Computed values

| Compound | Symmetry | Functional | Permittivity at 633 nm (ε1) | Permittivity at 633 nm (ε2) |
|---|---|---|---|---|
| La$_6$Se$_5$S | C2/m | r2SCAN+rVV10 | -1.7 | 2.2 |
| LaRhZn$_2$ | Pmmn | r2SCAN | -2.8 | 20 |
| CaNi2As2 | I4/mmm | r2SCAN | 0.69 | 15 |
| La2Pd6Si | Immm | r2SCAN | 1.2 | 16 |